| compound | symmetry | system | method | result |
|---|---|---|---|---|
| Cd₄SeTeS₂ | Amm2, no. 38 | -0.8% biaxial strain in the (100) plane | GGA-PBEsol | volume per atom 27.4 A^3/atom |
| Au₃Al₅ | Pmmm, no. 47 | - | r2SCAN meta-GGA | density 9.298 g/cm³; mean nearest-neighbor separation 2.757 Å; lattice constant a 3.902 Å; b-axis length 4.051 Å; c-axis lattice parameter 8.200 Å; mean distance d_avg of the 12 nearest atoms from the Au site 2.856 Å |
| SnPt2S3Se3 | P3m1 | - | r²SCAN+D3(BJ) | formation energy per atom -0.46 eV per atom |
| ZnSnO₃ | R32, no. 155 | - | HSEsol | volume per atom 11.1 A^3/atom |
| PbCdS₂ | R-3m, no. 166 | at 1.5 GPa | PET-OMat-S (machine-learned potential) | volume per atom 23.3 A^3/atom |
| Sc3CuSnSe7 | P63 | - | r2SCAN meta-GGA | direction-averaged hole mass m_h (harmonic mean) 0.772 mₑ |
| La₂Co₄InGa₃ | P-4m2, no. 115 | +1% uniaxial strain along [001], other dimensions held | MACE-MPA-0 (machine-learned potential) | strain-induced change in total energy 0.709 meV atom⁻¹; uniaxial stress (+ tensile, − compressive) 1.228 GPa |
| GdSc₂ZnN | P4/mmm, no. 123 | at 2.5 GPa | GGA-PBEsol | magnetic moment 1.49 μB/atom |
| SrPbHf2O6 | Imm2 | -0.75% biaxial strain in the (100) plane | r2SCAN meta-GGA | volume per atom 13.6 A^3/atom |
| Ti₂CGe MAX phase | P6₃/mmc, no. 194 | - | GGA-PBEsol | density of states N(E) averaged over approximately E_F ± 0.2 eV 0.388 states/eV per atom |
| Hf2Ni3Cu3 | R32 | - | GGA-PBEsol | density of states N(E) averaged over approximately E_F ± 0.2 eV 0.440 states/eV per atom |
| TiSe₃ | Cmcm, no. 63 | on the lattice of TiS3 | r²SCAN+D3(BJ) | density of states N(E) averaged over approximately E_F ± 0.2 eV 0.216 states/eV per atom |